Calculated properties

Task: estimate the r2SCAN on HSE06 geometries result for a pair made of a silicon dopant on a hafnium site and interstitial nitrogen in m-hafnium(IV) oxide (charge +2, spin 1/2, about C1 symmetry, nucleus: O with 1 N at 1.32 Å and 3 Hf at 2.26 to 2.74 Å, 1.32 Å from the atom with the most spin) (remark: in a test radical the isotropic part was over 25% off the all-electron value).
Answer: ¹⁷O hyperfine coupling (Axx + Ayy + Azz)/3 -22.9 MHz and electron–nuclear dipolar coupling constant T for ¹⁷O (A∥ = A_iso + 2T) -23.8 MHz

Task: estimate the HSE06 result for interstitial platinum in alpha-aluminum(III) oxide (R-3c, #167) (charge -1, spin 1/2, about C1 symmetry, nucleus: O with 3 Al at 1.81 to 1.99 Å and 1 Pt at 2.15 Å, 2.15 Å from the atom with the most spin) (remark: this charge is never the stable one).
Answer: ¹⁷O hyperfine coupling (Axx + Ayy + Azz)/3 -116 MHz, electron–nuclear dipolar coupling constant T for ¹⁷O (A∥ = A_iso + 2T) -25.9 MHz, ¹⁷O quadrupole coupling constant 2.76 MHz, asymmetry parameter η 0.71, net unpaired spin inside the atomic Voronoi polyhedron 0.150 electrons and net s-electron spin within the atom's projector augmented-wave sphere 0.013 electrons

Task: estimate the r2SCAN on HSE06 geometries result for Ta on Hf's site next to a vacancy of O in HfZrO4 (Pc) (polar orthorhombic phase, Hf and Zr in alternate (001) planes, charge 0, spin 1/2, on the O site with 2 Hf and 2 Zr at a mean 2.19 Å, about C1 symmetry, nucleus: O with 1 Hf at 2.14 Å, 2 Zr at 2.15 to 2.21 Å and 1 Ta at 2.18 Å, 2.18 Å from the atom with the most spin) (remark: in a test radical the isotropic part was over 25% off the all-electron value).
Answer: ¹⁷O hyperfine coupling (Axx + Ayy + Azz)/3 -2.44 MHz and electron–nuclear dipolar coupling constant T for ¹⁷O (A∥ = A_iso + 2T) -2.65 MHz

Task: estimate the r2SCAN on HSE06 geometries result for Sc on Mg's site in MgO (Fm-3m) (charge 0, spin 1/2, about D4h symmetry, nucleus: O with 5 Mg at 2.08 to 2.13 Å and 1 Sc at 2.14 Å, 2.14 Å from the atom with the most spin, mean of 2 alike) (remark: a mean over unlike nuclei or directions; another electronic state than HSE06's; not a gapped ground state in this method; in a test radical the isotropic part was over 25% off the all-electron value).
Answer: ¹⁷O hyperfine coupling (Axx + Ayy + Azz)/3 -9.95 MHz and electron–nuclear dipolar coupling constant T for ¹⁷O (A∥ = A_iso + 2T) 1.71 MHz

Q: What does DD-PBE0 on HSE06 geometries give for a tungsten dopant on a zirconium site in monoclinic zirconium(IV) oxide (P2_1/c, #14) (charge +1, spin 1/2, about C1 symmetry, nucleus: O with 1 W at 1.95 Å and 2 Zr at 2.13 to 2.24 Å, 1.95 Å from the atom with the most spin)?
A: The ¹⁷O hyperfine coupling (Axx + Ayy + Azz)/3 is 0.39 MHz, the electron–nuclear dipolar coupling constant T for ¹⁷O (A∥ = A_iso + 2T) is -5.16 MHz, the ¹⁷O quadrupole coupling constant is -2.69 MHz and the net unpaired spin inside the atomic Voronoi polyhedron is 0.032 electrons.

Task: estimate the PBEsol on HSE06 geometries result for interstitial iridium in alpha-quartz silicon(IV) oxide (P3_221, #154) (charge +2, spin 1/2, about C1 symmetry, nucleus: O with 2 Si at 1.61 to 1.62 Å, 3.5 Å from the atom with the most spin).
Answer: ¹⁷O hyperfine coupling (Axx + Ayy + Azz)/3 -1.62 MHz, electron–nuclear dipolar coupling constant T for ¹⁷O (A∥ = A_iso + 2T) -1.11 MHz, ¹⁷O quadrupole coupling constant -5.10 MHz and net unpaired spin inside the atomic Voronoi polyhedron 0.011 electrons

Q: What does HSE06 give for P on Si's site next to Ti on Hf's site in HfSiO4 (I41/amd) (charge 0, spin 1/2, about C2v symmetry, nucleus: O with 1 P at 1.52 Å, 1 Hf at 2.16 Å and 1 Ti at 2.62 Å, 2.62 Å from the atom with the most spin, mean of 2 alike)?
A: The ¹⁷O hyperfine coupling (Axx + Ayy + Azz)/3 is -12.3 MHz, the electron–nuclear dipolar coupling constant T for ¹⁷O (A∥ = A_iso + 2T) is -1.33 MHz, the ¹⁷O quadrupole coupling constant is -5.95 MHz, the asymmetry parameter η is 0.00, the net unpaired spin inside the atomic Voronoi polyhedron is 0.010 electrons and the net s-electron spin within the atom's projector augmented-wave sphere is 0.001 electrons.